CsLuC2O6 [C2/c], -2% uniaxial strain along [100]
functional: PBEsol
volume per atom: 15.0 Å³ per atom

fcc Pd
functional: PET-OMAD-S (machine-learned potential)
bulk modulus K: 206 GPa
experiment: bulk modulus 180.8 GPa (fcc)

Ga3N2Sb [P3m1], +2.25% isotropic strain within the (0001) plane
functional: r2SCAN+rVV10
strain component in the direction normal to (0001): -1.061 %

GeO4Ti [F-43m]
functional: PBEsol
mass density: 2.224 g cm⁻³
mean nearest-neighbour (NN) spacing: 1.761 Å
a-axis length: 8.198 Å
average nearest-neighbor distance at the 4-coordinate Ti site: 1.796 Å

Zn2SnGeO6 [R3]
functional: MACE-MPA-0 (machine-learned potential)
volume per atom: 10.8 Å³ per atom

CdZnO2 [P3m1], at 20 GPa
functional: HSE06
theoretical bandgap: 1.50 eV

In2Pd8Se [P4/mmm], shear strain of +6.75% between the [100] and [001] directions
functional: LDA
theoretical bandgap: 0.00 eV

hexagonal BiNa3 [P63/mmc]
functional: LDA
remark: without LO-TO splitting
highest Γ-point phonon frequency: 193 cm-1